perovskite LiNiH3 | r2SCAN (remark: the magnetic order is undecided) | largest atomic moment 0.43 μB | magnetisation 0.00 T | size of the spin polarisation at Fermi level 0.0 % | lead of parallel spins over the best other order -3 meV per magnetic atom